formula & space group & system & method & remark & result \\
\hline
ScAuPd4 & F-43m & - & HISS & - & calculated E_gap 0.0 eV \\
Ca2LaBiO6 & C2/m & - & DFT-PBEsol & - & volume per atom 15 Å³ per atom \\
Rh4CuAl3 & R-3m & uniaxial strain ε = -0.5% along [1-100] & DFT-PBEsol & - & DOS within ~0.2 eV of E_F 0.366 states/eV per atom; strain energy per atom 0.290 meV/atom; σ_uniaxial (tensile > 0) -1.417 GPa \\
hexagonal Y2O3 & P-3m1 & uniaxial strain ε = -3% along [11-20] & DFT-PBEsol & - & electron effective mass m* 0.79 m₀ \\
FeRh4AuGa2 & P4/mmm & biaxially strained by +3% in the (001) plane, cell otherwise fixed & DFT-r2SCAN & - & DOS within ~0.2 eV of E_F 0.560 states/eV per atom; spin polarisation near the Fermi level -31.50 %; maximum atom-resolved spin moment 3.448 μ_B; orbital magnetic moment of the most magnetic element 0.059 μ_B \\
C3H6N8 & P-1 & - & r2SCAN+D3(BJ) & doubtful & electron effective mass m* 4.17 m₀ \\
AgZn2GaS2Se2 & Cm & - & DFT-HSE06 & - & Zn-site bond length averaged over the 4 nearest neighbours 2.441 Å \\
PtNiCu3Al5 & P4mm & - & DFT-r2SCAN & doubtful & modulus of rigidity (Hill average) 59.29 GPa; isotropic Young's modulus in the Voigt–Reuss–Hill (VRH) scheme 157.7 GPa; elastic constant C33 189.9 GPa; ν_VRH 0.330; polycrystalline P-wave velocity 5.608 km s⁻¹; transverse acoustic velocity v_T in polycrystalline form 2.826 km s⁻¹ \\